Computed values

With r2SCAN, we obtain for a neutral H interstitial in MgCuAl2 in Cmcm (32-atom cell) a N(E) within ~0.4 eV of E_F of 0.240 states/eV per atom.